Computed values

With B3LYP-D4/C-PCM, we obtain for the aqueous cleavage of the Si-H bond of SiH-H on an edge of a ten-atom cage cut from silicon and capped with H, as on a (100) face (a cluster model of silicon) by HF2⁻ with NH4⁺ (3 further explicit waters, etchant at 1 mol/L, its parts already together, associative path) (remark: this method missed its lab check) a free energy difference at 25 °C between the two points that fix the ωB97M-V barrier (upper minus lower) of 104.1 kJ/mol.